Calculated properties

[r2SCAN+rVV10] Bi3In8Ba3 (Immm): permittivity at 633 nm (ε1) = -7.9, permittivity at 633 nm (ε2) = 20
[r²SCAN] RuO2 (ruthenium oxide) (Pbcn): mean Bader charge (Ru) = 1.87 e, mean Bader charge (O) = -0.93 e
[r²SCAN] PbZn5Nd2 (Cmcm) (remark: metallic, and in good metals electrons carry most of the heat): bulk over shear modulus = 1.55, longitudinal sound speed = 4.11 km/s, transverse sound speed = 2.42 km/s, mean sound speed = 2.68 km/s, Debye temperature = 290 K, minimum lattice thermal conductivity = 0.66 W/(m K)
[r2SCAN+rVV10] C4H10BClN2O (P-1): elastic constant (C11) = 41.3 GPa, elastic constant (C12) = 8.5 GPa, elastic constant (C13) = 5.8 GPa, elastic constant (C22) = 19.4 GPa, elastic constant (C23) = 6.5 GPa, elastic constant (C33) = 17.3 GPa